ωB97M-V//r2SCAN+rVV10 run on hexagonal-phase La2O3(0001) hydroxylated to 10.0 OH groups/nm², reaction Ru(dmbd)(CO)3 → RuC9H10O3* (in which the surface's O-H bond parts; Ru(dmbd)(CO)3 = tricarbonyl(2,3-dimethylbutadiene)ruthenium), 1.20 nm² cell (remark: not checked against measurements; the slab has a lower form; the surface has many forms, and lower ones may exist) finished: E(adsorbed products) − E(separated reactants) = -1.03 eV
r2SCAN+rVV10 run on bare copper(111), reaction [C2H4S2]H* + HfCl4 → [C2H4S2]HfCl3* + HCl at a full inhibitor layer of 1,2-ethanedithiol (bound by ethanedithiol → C2H5S2* + ½ H2; 6.1 per nm²), 1.48 nm² cell (remark: not checked against measurements) finished: E(adsorbed products) − E(separated reactants) = -0.07 eV
r2SCAN+rVV10 run on amorphous HfO2 with 6.7 OH per nm², reaction O-H* + HfCp(OMe)3 → O-Hf(C5H5)(OMe)2* + MeOH (HfCp(OMe)3 = (cyclopentadienyl)trimethoxohafnium) at a full inhibitor layer of acetic acid (bound by AcOH + OH* → C2H3O2* + H2O; 6.7 per nm²), less one molecule per cell,, 1.19 nm² cell (remark: not checked against measurements; one patch of a glass that a learned potential made; other bonds change too) finished: overall reaction energy, separated reactants to separated products = -0.32 eV
RPBE//r2SCAN+rVV10 run on bare rhodium(111), reaction C4H9S* → C4H9* + S* at a full inhibitor layer of butanethiol (bound by BuSH → C4H9S* + ½ H2; 7.0 per nm²), 0.99 nm² cell (remark: r2SCAN+rVV10 missed its lab check on layers' densities and losses; its electronic state is in doubt; r2SCAN+rVV10's magnetism here may be an artefact; the products may lie far above their lowest places) finished: energy of reaction to the adsorbed products = 1.47 eV
optB88-vdW//r2SCAN+rVV10 run on amorphous MoO3 with 4.1 OH per nm² (a model of molybdenum's native oxide), reaction O-H* + Ru(EtCp)2 → O-Ru(EtCp)* + EtCpH (Ru(EtCp)2 = bis(ethylcyclopentadienyl)ruthenium) at a full inhibitor layer of butanethiol (bound by BuSH + OH* → C4H9S* + H2O; 4.1 per nm²), less one molecule per cell,, 1.46 nm² cell (remark: not checked against measurements; a spectator ligand has slipped on or left its metal; its electronic state is in doubt; one patch of a glass that a learned potential made; other bonds change too) finished: E(adsorbed products) − E(separated reactants) = 0.04 eV
r2SCAN+rVV10 run on bare tungsten(110), reaction [C3H5O]* + HfCl4 → Cl* + [C3H5O]HfCl3 at a full inhibitor layer of acetone (bound by acetone → C3H5O* + ½ H2; 4.7 per nm²), 1.48 nm² cell (remark: not checked against measurements) finished: overall reaction energy, separated reactants to separated products = -0.15 eV
optB88-vdW//r2SCAN+rVV10 run on bare molybdenum(110), reaction Mo(CO)6 → Mo(CO)5* + CO* at a full inhibitor layer of N,N-dimethylaniline (bound by PhNMe2 → C8H10N* + ½ H2; 2.0 per nm²), 1.54 nm² cell (remark: not checked against measurements; other bonds change too) finished: E(adsorbed products) − E(separated reactants) = -1.97 eV
optB88-vdW//r2SCAN+rVV10 run on OH-terminated 4H-SiC(0001) (one OH per surface Si atom), reaction O-H* + Hf(MeCp)2Me(OMe) → O-Hf(MeCp)2Me* + MeOH (Hf(MeCp)2Me(OMe) = methoxo(methyl)bis(methylcyclopentadienyl)hafnium), 0.98 nm² cell (remark: not checked against measurements; on the hexagonally stacked one of this polytype's two terraces) finished: overall reaction energy, separated reactants to separated products = 0.52 eV
HSE06-D3(BJ)//r2SCAN+rVV10 run on amorphous Si3N4 with 4.3 NH2 and 4.3 NH per nm², reaction N-H* + Ni(dmap)2 → N-Ni(dmap)* + Hdmap (Ni(dmap)2 = bis(1-dimethylamino-2-propoxo)nickel), 2.33 nm² cell (remark: not checked against measurements; a structure isn't fully relaxed; its edge-sharing tetrahedra may be unusually reactive; one patch of a glass that a learned potential made; the slab has a lower form) finished: E(adsorbed products) − E(separated reactants) = -0.29 eV, desorption energy of the gaseous by-product = 0.91 eV
HSE06-D3(BJ)//r2SCAN+rVV10 run on rutile SnO2(110) bearing 4.7 on-top (terminal) OH and 4.7 bridging OH per square nanometre, reaction Ru(dmbd)(CO)3 → Ru(dmbd)(CO)2* + CO (Ru(dmbd)(CO)3 = tricarbonyl(2,3-dimethylbutadiene)ruthenium), 1.29 nm² cell (remark: not checked against measurements; sensitive to the slab's thickness) finished: E(adsorbed products) − E(separated reactants) = 0.55 eV, overall reaction energy, separated reactants to separated products = 0.63 eV, desorption energy of the gaseous by-product = 0.08 eV
r2SCAN+rVV10 run on clean CoSi2(111) whose top three atomic planes are Si, Co and Si, in that order, reaction MoCl5 → MoCl4* + Cl* at a full inhibitor layer of butanethiol (bound by BuSH → C4H9S* + H*; 3.6 per nm²), 1.10 nm² cell (remark: not checked against measurements; a product has no bond to the surface, and might desorb) finished: E(adsorbed products) − E(separated reactants) = -1.70 eV
rev-vdW-DF2//r2SCAN+rVV10 run on bare ruthenium(0001), reaction Cu(hfac)2 → Cu(hfac)* + hfac* (Cu(hfac)2 = bis(hexafluoroacetylacetonato)copper), 1.57 nm² cell (remark: not checked against measurements) finished: E(adsorbed products) − E(separated reactants) = -4.02 eV
rev-vdW-DF2//r2SCAN+rVV10 run on bare NiAl(110), reaction Ru(tmm)(CO)3 → C7H5O3Ru* + H* (by C-H scission; Ru(tmm)(CO)3 = tricarbonyl(trimethylenemethane)ruthenium), 0.92 nm² cell (remark: not checked against measurements) finished: ΔE, separated reactants → adsorbed products, annealed surface = -0.85 eV
optB88-vdW//r2SCAN+rVV10 run on amorphous Si2N2O (1.7 NH2/nm², 3.4 OH/nm², 3.4 NH/nm²), reaction N-H* + Hf(MeCp)2Me(OMe) → N-Hf(MeCp)2Me* + MeOH (Hf(MeCp)2Me(OMe) = methoxo(methyl)bis(methylcyclopentadienyl)hafnium), 1.18 nm² cell (remark: not checked against measurements; its edge-sharing tetrahedra may be unusually reactive; one patch of a glass that a learned potential made; the slab has a lower form) finished: E(adsorbed products) − E(separated reactants) = -0.66 eV, overall reaction energy, separated reactants to separated products = 0.14 eV, desorption energy of the gaseous by-product = 0.80 eV
optB88-vdW//r2SCAN+rVV10 run on bare TiN(100), reaction [C11H19O2]* + Mo(CO)6 → [C11H19O2]Mo(CO)5* + CO at a full inhibitor layer of 2,2,6,6-tetramethyl-3,5-heptanedione (enol) (bound by Hthd → C11H19O2* + ½ H2; 1.7 per nm²), 1.78 nm² cell (remark: not checked against measurements) finished: overall reaction energy, separated reactants to separated products = 1.29 eV
rev-vdW-DF2//r2SCAN+rVV10 run on bare cobalt(0001), reaction Ru(chd)(CO)3 → Ru(chd)(CO)2* + CO* (Ru(chd)(CO)3 = tricarbonyl(1,3-cyclohexadiene)ruthenium), 0.84 nm² cell (remark: not checked against measurements; a structure isn't fully relaxed) finished: ΔE, separated reactants → adsorbed products, annealed surface = -3.09 eV
r2SCAN+rVV10 run on a-TiO2 (4.1 OH/nm²) bearing O-Mo(PhEt)(PhEt·H)* formed by O-H* + Mo(PhEt)2 → O-Mo(PhEt)(PhEt·H)*, reaction Mo(PhEt)(PhEt·H)* + H2 → MoH(PhEt)(PhEt·H)* + H* (with that H on an atom that held the fragment), 1.46 nm² cell (remark: not checked against measurements; a product has no bond to the surface, and might desorb; one patch of a glass that a learned potential made; other bonds change too; the precursor's own reaction is doubtful) finished: E(adsorbed products) − E(separated reactants) = 0.04 eV
optB88-vdW//r2SCAN+rVV10 run on a-WO3 with 4.1 OH/nm² (W native oxide model), reaction O-H* + MoO2Cl2 → O-MoO2Cl* + HCl at a full inhibitor layer of 3-hexyne (bound by hexyne + H* → C6H11*; 2.7 per nm²), less one molecule per cell,, 1.46 nm² cell (remark: not checked against measurements; one patch of a glass that a learned potential made) finished: E(adsorbed products) − E(separated reactants) = -0.27 eV, overall reaction energy, separated reactants to separated products = 0.12 eV
optB88-vdW//r2SCAN+rVV10 run on hydroxylated α-cristobalite SiO2(101) (4.9 single silanols/nm²), reaction Ru(PhEt)(Et-chd) → Ru(PhEt)* + Et-chd (with further changes of bonds; Ru(PhEt)(Et-chd) = (1-ethyl-1,4-cyclohexadiene)(ethylbenzene)ruthenium), 1.63 nm² cell (remark: not checked against measurements) finished: ΔE_rxn (separated reactants → separated products, surface annealed) = 0.32 eV
HSE06-D3(BJ)//r2SCAN+rVV10 run on Si(100)-(2×1), with one H on each dimer atom, carrying the product of Si-H* + MoCp2H2 → Si-MoH2(C5H5)* + CpH, reaction MoH2(C5H5)* + H2 → MoH3* + CpH, 1.18 nm² cell (remark: not checked against measurements; the precursor's own reaction is doubtful) finished: E(adsorbed products) − E(separated reactants) = 0.10 eV, overall reaction energy, separated reactants to separated products = 3.16 eV, desorption energy of the gaseous by-product = 3.06 eV
optB88-vdW//r2SCAN+rVV10 run on GaN(0001) with 0.75 ML OH + 0.25 ML H2O on the surface Ga atoms, reaction O-H* + MoCl5 → O-MoCl4* + HCl, 1.05 nm² cell (remark: not checked against measurements; other bonds change too; the polar slab has an unscreened field; the slab has a lower form) finished: E(adsorbed products) − E(separated reactants) = -1.13 eV, overall reaction energy, separated reactants to separated products = -0.82 eV, desorption energy of the gaseous by-product = 0.30 eV
optB88-vdW//r2SCAN+rVV10 run on amorphous Ta2O5 with 4.7×10¹⁴ OH/cm², reaction Mo(MeCp)(CO)2(NO) → Mo(CO)2(NO)* + MeCp* (Mo(MeCp)(CO)2(NO) = dicarbonyl(methylcyclopentadienyl)(nitrosyl)molybdenum), 1.27 nm² cell (remark: not checked against measurements; one patch of a glass that a learned potential made; the slab has a lower form) finished: ΔE, separated reactants → adsorbed products, annealed surface = -0.47 eV
optB88-vdW//r2SCAN+rVV10 run on wurtzite CoO(0001) with 5.7 bridging OH per nm² (a model of cobalt's native oxide), carrying the product of O-H* + RuCpEt(CO)2 → O-RuEt(CO)2* + CpH, reaction RuEt(CO)2* + H2 → RuH(CO)2* + C2H6, 1.40 nm² cell (remark: not checked against measurements; this method nearly closes the oxide's gap) finished: E(adsorbed products) − E(separated reactants) = -0.79 eV, overall reaction energy, separated reactants to separated products = -0.46 eV, desorption energy of the gaseous by-product = 0.33 eV
optB88-vdW//r2SCAN+rVV10 run on AlN(0001), with NH2 on three in four of the top Al atoms and NH3 on the rest, carrying the product of N-H* + Ru(dmpd)2 → N-Ru(dmpd)* + Hdmpd, reaction Ru(dmpd)* + H2 → RuH* + Hdmpd, 1.00 nm² cell (remark: not checked against measurements; a structure isn't fully relaxed; the polar slab has an unscreened field; the precursor's own reaction is doubtful; the reference surface relaxed to a lower form) finished: overall reaction energy, separated reactants to separated products = 3.14 eV, desorption energy of the gaseous by-product = 2.65 eV
r2SCAN+rVV10 run on hydroxylated monoclinic ZrO2(-111), with 4.5 bridging OH per nm², carrying the product of O-H* + MoCp2H2 → O-MoH2(C5H5)* + CpH, reaction MoH2(C5H5)* + H2 → MoH3(C5H5)* + H* (with that H on an atom that held the fragment), 1.33 nm² cell (remark: not checked against measurements) finished: E(adsorbed products) − E(separated reactants) = -0.66 eV
optB88-vdW//r2SCAN+rVV10 run on bare platinum(111), reaction C4H10O3P* + H2O → BuPO3H2 + OH* at a full inhibitor layer of butylphosphonic acid (bound by BuPO3H2 → PC4H10O3* + ½ H2; 4.8 per nm²), 1.67 nm² cell (remark: r2SCAN+rVV10 missed its lab check on layers' densities and losses; other bonds change too) finished: overall reaction energy, separated reactants to separated products = 2.63 eV, desorption energy of the gaseous by-product = 2.00 eV